{"formula": "SnMoSSe3", "sg": "Pm", "xc": "r2SCAN meta-GGA", "remark": "doubtful: it includes the strain energy of another functional's geometry", "ΔHf [eV/atom]": -0.42}
{"formula": "Ca3Al3Ge2NbO14", "sg": "P321", "xc": "MACE-MPA-0 (machine-learned potential)", "ΔHf [eV/atom]": -2.84}
{"formula": "Hf3GaC", "sg": "Cmcm", "xc": "GGA-PBEsol", "ΔHf [eV/atom]": -0.73}
{"formula": "La3ScTi5Ga6", "sg": "F222", "xc": "MACE-MPA-0 (machine-learned potential)", "ΔHf [eV/atom]": -0.37}
{"formula": "LaTiNbO6", "sg": "P-31c", "xc": "TM", "ΔHf [eV/atom]": -3.18}
{"formula": "Ru5Pt2Ni", "sg": "R-3m", "xc": "r2SCAN meta-GGA", "ΔHf [eV/atom]": 0.40}
{"formula": "Rb5AgAs2", "sg": "R-3m", "xc": "PET-OMat-S+D3(BJ) (machine-learned potential)", "ΔHf [eV/atom]": -0.32}
{"formula": "K5PdAgO2", "sg": "P4/mmm", "xc": "GAM", "ΔHf [eV/atom]": -0.56}
{"formula": "MnPt6Ni", "sg": "P4/mmm", "xc": "DFT-LDA", "ΔHf [eV/atom]": -0.14}
{"formula": "Co2Ga3", "sg": "P-3m1", "xc": "GGA-PBEsol", "ΔHf [eV/atom]": -0.30}
{"formula": "B4P3Sb", "sg": "Amm2", "xc": "SevenNet-l3i5 (machine-learned potential)", "ΔHf [eV/atom]": -0.18}
{"formula": "SmMn2Ge2", "sg": "I4/mmm", "xc": "SevenNet-0 (machine-learned potential)", "ΔHf [eV/atom]": -0.51}
{"formula": "ordered HfSSe0.5Te0.5", "sg": "P2_1/m", "xc": "AM05", "remark": "doubtful: it includes the strain energy of another functional's geometry", "ΔHf [eV/atom]": -1.38}
{"formula": "In2B2P3Sb", "sg": "R3m", "xc": "GGA-PBEsol", "ΔHf [eV/atom]": 0.14}
{"formula": "ScTe3", "sg": "Cmcm", "xc": "r²SCAN+D3(BJ)", "ΔHf [eV/atom]": -0.83}
{"formula": "Ta3W", "sg": "Immm", "xc": "HSE06 hybrid DFT", "ΔHf [eV/atom]": -0.07}
{"formula": "In6P3AsSb2", "sg": "P3m1", "xc": "PET-MAD-S 1.6 (machine-learned potential)", "ΔHf [eV/atom]": -0.29}
{"formula": "SrPtCuGe2", "sg": "I-4m2", "xc": "MACE-MPA-0 (machine-learned potential)", "ΔHf [eV/atom]": -0.57}
{"formula": "Nb5CrMn4", "sg": "P4/mmm", "xc": "r2SCAN meta-GGA", "remark": "doubtful: it includes the strain energy of another functional's geometry", "ΔHf [eV/atom]": 0.05}
{"formula": "Si3CGe2", "sg": "P-4m2", "xc": "GGA-PBEsol", "ΔHf [eV/atom]": 0.27}
{"formula": "SnSSe", "sg": "P6_3mc", "xc": "r²SCAN+rVV10", "ΔHf [eV/atom]": -0.49}
{"formula": "W3Se2Te4", "sg": "P-6m2", "xc": "r²SCAN+rVV10", "ΔHf [eV/atom]": -0.22}
{"formula": "beta-MoGe2", "sg": "I4/mmm", "xc": "DFT-LDA", "ΔHf [eV/atom]": -0.17}
{"formula": "Fe3Pt", "sg": "P4/mmm", "xc": "OFR2", "remark": "doubtful: it includes the strain energy of another functional's geometry", "ΔHf [eV/atom]": -0.07}
{"formula": "CuAuSn", "sg": "R-3m", "xc": "r2SCAN meta-GGA", "ΔHf [eV/atom]": 0.00}
{"formula": "MnRhCoAl", "sg": "P-43m", "xc": "DFT-LDA", "ΔHf [eV/atom]": -0.35}
{"formula": "HfTaNbWSi2", "sg": "Amm2", "xc": "r2SCAN meta-GGA", "ΔHf [eV/atom]": -0.53}
{"formula": "ordered NaBr0.5I0.5", "sg": "P4/mmm", "xc": "vdW-DF3-opt2", "ΔHf [eV/atom]": -1.65}
{"formula": "CdScSbS", "sg": "R3m", "xc": "r2SCAN meta-GGA", "ΔHf [eV/atom]": -0.78}
{"formula": "Cu2HgSiSeS2Te", "sg": "Cm", "xc": "HSE06 hybrid DFT", "ΔHf [eV/atom]": -0.40}
{"formula": "Nb2Co2GaAs", "sg": "I-42d", "xc": "r2SCAN meta-GGA", "ΔHf [eV/atom]": -0.52}
{"formula": "CrCo2", "sg": "Cmcm", "xc": "HSE06 hybrid DFT", "remark": "doubtful: a missing or small moment may come from starting with too little spin, or none", "ΔHf [eV/atom]": 1.04}